- Sc₃AsSe₆ (space group P1, no. 1): r2SCAN+rVV10 calculated E_g (direct) 1.27 eV
- TlNi₂Te₃ (space group P3̄m1, no. 164): r2SCAN+rVV10 shear modulus of elasticity 20 GPa, modulus of elasticity 52 GPa
- Y₂Ir₃In (space group R3̄m, no. 166): r²SCAN formation energy -0.7 eV/atom
- Al₃C₂ (space group C2/c, no. 15): r²SCAN theoretical density 2.90 g/cm3, E_compound − E_competing phases 34 meV per atom, cohesive energy 5.37 eV/atom, electronic DOS g(E_F) 0.02 per eV per atom
- TiWO₅ (space group P1̄, no. 2): r2SCAN+rVV10 volume 11 A^3/atom
- Y2Zn2Se5 (space group C2/m): r2SCAN+rVV10 magnetic moment per atom 0.0 Bohr magnetons per atom
- Cu2Co3O5 (space group R3m): r2SCAN+U formation energy -1.0 eV/atom
- PNTe (space group P-1): r2SCAN+rVV10 magnetic moment per atom 0.0 Bohr magnetons per atom